[r²SCAN+rVV10//rev-vdW-DF2] elementary step *AlCl + *H → *Al + *HCl over Mo(110) (remark: the same calculation in rev-vdW-DF2 missed its lab check; a lower path, on which other bonds change too, may exist; a much lower path may exist): ΔE‡ from the separately adsorbed reactants = 3.51 eV